DFT results

HISS run on InGaNBi (Pm, No. 6) finished: calculated band gap = 0.00 eV
r2SCAN+D3(BJ) run on AgAuCdGeTe4 (I-4) (remark: doubtful: it includes the strain energy of another functional's geometry) finished: formation energy = -0.15 eV/atom
r2SCAN meta-GGA run on PbMgSnSe3 (Imm2, No. 44) finished: electron effective mass = 0.21 m_e
DFT-LDA run on LuBiO4 (P2/c, No. 13) finished: calculated band gap = 0.54 eV
BEEF-vdW run on HfTi2Pt4Bi4 (I-42m) finished: electron effective mass = 0.28 m_e
r2SCAN+SOC run on IrAgCu2 (Pmm2, No. 25) finished: formation energy = 0.25 eV/atom
DFT-LDA run on ZnAlGaSe4 (I-4, No. 82) finished: electron effective mass = 0.15 m_e
HSE06 hybrid DFT run on Mn2FeIn (F-43m, No. 216) (remark: not the ground state; doubtful) finished: lowest optical phonon at the zone centre (negative if imaginary) = 129.0 cm⁻¹
BEEF-vdW run on AuAsS2 (Pm, No. 6) (remark: without LO-TO splitting) finished: highest zone-center phonon = 408 cm-1
HSE06 hybrid DFT run on MgNb2O5 (Cmcm, No. 63), constrained to the MgTi2O5 lattice finished: calculated smallest direct gap = 1.278 eV
MACE-MPA-0 (machine-learned potential) run on Ti2NP (R3m, No. 160) (remark: without LO-TO splitting) finished: highest zone-center phonon = 448 cm-1
DFT (PBEsol) run on Fr2Na3Cl5 (C2/m, No. 12) finished: mean distance from Cl to its 2 nearest neighbours = 2.770 Å
r2SCAN meta-GGA run on YHfIr2 (P4/mmm, No. 123) finished: resistivity at 300 K = 22.8 μΩ cm
r2SCAN meta-GGA run on Rb2SCl6 (Fm-3m, No. 225), +0.5% uniaxial deformation along [111] finished: energy relative to the unstrained cell = 0.053 meV/atom, uniaxial stress, positive in tension = 0.126 GPa
r2SCAN+SOC run on YRuIr (Imma) finished: formation energy = -0.62 eV/atom
r2SCAN+D4 run on Mg2Cd2Zn2SO5 (C2, No. 5) finished: electron effective mass = 0.22 m_e
HSE06 hybrid DFT run on InBiO4 (Cmmm, No. 65), (001) in-plane biaxial strain of -1.5% finished: volume = 13.0 Å³/atom
PET-MAD-S 1.6 (machine-learned potential) run on In3GaN4 (I-42m, No. 121) finished: volume = 14.4 Å³/atom
r2SCAN meta-GGA run on MgAs4O8 (P-1, No. 2) finished: formation energy = -1.34 eV/atom
HSE06 hybrid DFT run on LiMn2IO6 (R3, No. 146) (remark: without LO-TO splitting) finished: highest zone-center phonon = 743 cm-1
DFT (PBEsol) run on InAl3SbAs3 (Pm, No. 6) finished: electron effective mass = 0.08 m_e
DFT (PBEsol) run on CsGaGeSeS3 (P1) finished: elastic Debye temperature = 201.2 K
MACE-MPA-0 (machine-learned potential) run on Y2LuAlO (P4/mmm, No. 123), under 15 GPa pressure finished: volume = 18.2 Å³/atom
SevenNet-0 (machine-learned potential) run on Li2NbPO6 (R-3, No. 148) finished: lowest optical phonon at the zone centre (negative if imaginary) = 151.1 cm⁻¹
HISS run on CuSiO3 (Pmma) (remark: not the ground state) finished: largest spin moment on one atom = 0.804 μB
DFT (PBEsol) run on Sr2AsCl (R-3m), +2% biaxial strain in the (0001) plane finished: static dielectric constant = 15.8
DFT (PBEsol) run on KLiSn2Br6 (R3, No. 146) finished: electron effective mass = 0.58 m_e
SevenNet-l3i5 (machine-learned potential) run on Ba2C (P4/nmm, No. 129) finished: volume = 47.9 Å³/atom
HSE06 hybrid DFT run on Cs2ThAu2Se4 (C2/m, No. 12), constrained to the Rb2ThAu2Se4 lattice finished: calculated smallest direct gap = 1.600 eV
r2SCAN meta-GGA run on InPOTeSe2 (P1) finished: static dielectric constant = 9.2
HSE06 hybrid DFT run on Cs4SnPb3Sb4 (P3m1, No. 156) finished: density = 5.664 g/cm³, mean distance to the nearest neighbour = 3.237 Å, lattice constant a = 9.253 Å, lattice constant c = 6.955 Å, mean distance from Sn to its 3 nearest neighbours = 2.947 Å, mean distance from Pb to its 3 nearest neighbours = 3.020 Å
r2SCAN meta-GGA run on NaZr2PTe2 (R-3m) finished: density of states within about 0.2 eV of the Fermi level = 0.273 states/eV per atom